DFT results

With DFT (PBEsol), we obtain for ZrHfPbBaO6 (space group Pmmm) (remark: doubtful) an effective mass of electrons of 0.64 m0. With RPBE, we obtain for TaFeLaNaO6 (space group F-43m) a magnetization M of 0.1 μB per atom.